DFT results

Q: What does DFT (LDA) give for a two-dimensional (2D) nanosheet of monoclinic InSb3S6 in P21/m (2 layers) (remark: doubtful: the cells may differ in a second way, such as a distortion that only some of them made, so their differences needn't come from the stated change)?
A: The hole effective mass mh* harmonically averaged over directions is 0.695 m₀.

Task: estimate the PBEsol+D3(BJ) result for monoclinic SnPbSr2O6 in P21/c.
Answer: hole effective mass mh* harmonically averaged over directions 2.066 m₀

Task: estimate the PBEsol+D3(BJ) result for tetragonal AlAg2BSe4 in I-4 (remark: doubtful).
Answer: hole effective mass mh* harmonically averaged over directions 0.703 m₀

Task: estimate the mBEEF result for monoclinic Sr2GeAs2 in P21/c.
Answer: hole effective mass mh* harmonically averaged over directions 1.017 m₀ and 50th-percentile optical transition energy 3.462 eV